Computed values

formula  case  functional  remark  C 1s binding energy shift relative to C bonded to 2 H, C and Al in gas-phase triethylaluminum [eV]
α-cristobalite SiO2(101) with 2.4 OSiMe3 and 2.4 OH per nm²  C atom (bonded to 2 H, C and Al; C-C 1.53 Å, C-Al 1.98 Å) of intact adsorbed AlEt3, coverage 0.61 per nm²  PBEsol ΔSCF on r2SCAN+rVV10 geometries  not checked against measurements; one of several forms of this termination  -1.50